Simulation summary

MoP (P3m1), Al substituting for Mo, 1 in 18 by r2SCAN+SOC => near-Fermi-level density of states (DOS, window half-width ≈ 0.4 eV) 0.381 states/eV per atom
PdGeTe (P213), neutral Pd_Ge, 24-atom cell by r2SCAN meta-GGA => near-Fermi-level density of states (DOS, window half-width ≈ 0.4 eV) 0.354 states/eV per atom
RuCo5Al6 (C2/m), Ni substituting for Co (site 1 of 3), 1 in 15 by GGA-PBEsol => near-Fermi-level density of states (DOS, window half-width ≈ 0.4 eV) 0.365 states/eV per atom
phi-AgIn2 (I4/mcm) by MS1 => near-Fermi-level density of states (DOS, window half-width ≈ 0.4 eV) 0.371 states/eV per atom
MoW (Amm2), neutral Mo_W (site 3 of 3), 36-atom cell by HSE06 hybrid DFT => near-Fermi-level density of states (DOS, window half-width ≈ 0.4 eV) 0.428 states/eV per atom
Mg3Rh3In (R-3m) by HSE06 hybrid DFT => near-Fermi-level density of states (DOS, window half-width ≈ 0.4 eV) 0.218 states/eV per atom
Ga3Ru2Mg3 (P-62m) by MVS => near-Fermi-level density of states (DOS, window half-width ≈ 0.4 eV) 0.448 states/eV per atom
AgAu6 (P4/mmm) by AM05 => near-Fermi-level density of states (DOS, window half-width ≈ 0.4 eV) 0.248 states/eV per atom
Zr3FeAl3Si2 (P-62m), Hf substituting for Zr, 16.7% Hf by HSE06 hybrid DFT => near-Fermi-level density of states (DOS, window half-width ≈ 0.4 eV) 0.415 states/eV per atom
Li2MgIn (Fm-3m), Na substituting for Li, 1 in 16 by HSE03 => near-Fermi-level density of states (DOS, window half-width ≈ 0.4 eV) 0.281 states/eV per atom
MoSi2-type PdTi2 (I4/mmm), Ir_Ti, 1 in 18 by OFR2 => near-Fermi-level density of states (DOS, window half-width ≈ 0.4 eV) 0.853 states/eV per atom
PdAg3 (Pmmn), neutral Ag-on-Pd antisite, 32-atom cell by r2SCAN meta-GGA => near-Fermi-level density of states (DOS, window half-width ≈ 0.4 eV) 0.258 states/eV per atom
SrNi12B6 (R-3m) by GGA-PBEsol => near-Fermi-level density of states (DOS, window half-width ≈ 0.4 eV) 0.507 states/eV per atom
Al6CuCo5 (Cmmm), Mn_Co (site 3 of 3), 20% Mn by BLYP => near-Fermi-level density of states (DOS, window half-width ≈ 0.4 eV) 0.549 states/eV per atom, total magnetization of the cell 0.001 μB, max. atomic spin moment ms 0.002 μB
Ir3MgSr2Sb4 (P-4m2) by HSE06 hybrid DFT => near-Fermi-level density of states (DOS, window half-width ≈ 0.4 eV) 0.392 states/eV per atom
Sc4B7C (P6/mmm), far pair by HSE06 hybrid DFT => near-Fermi-level density of states (DOS, window half-width ≈ 0.4 eV) 0.220 states/eV per atom